Calculated properties

formula & theory & remark & result \\
\hline
Al-Hf-O glass (cation ratio Al:Hf = 71:29) & r2SCAN+rVV10 & a learned potential made the glass & average Z*(Al) 2.88 e; average Z*(Hf) 4.60 e; average Z*(O) -2.06 e \\
germanium-antimony-tellurium-selenium glass (25 at.% Ge, 9 at.% Sb, 5 at.% Te and 61 at.% Se) & r2SCAN+rVV10 & a learned potential made the glass & ion-clamped dielectric constant 7.40; ε_s 11.6 \\
Ta-Si-O glass (cation ratio Ta:Si = 62:38) & r2SCAN+rVV10 & a learned potential made the glass; this method failed its lab check; its conductivities tend to be low & thermal conductivity at 600 K from Allen-Feldman theory 0.767 W/(m K) \\
Si28.5Mg16O20.5N35 glass & r2SCAN+rVV10 & a learned potential made the glass & ion-clamped dielectric constant 3.49; ε_s 9.21 \\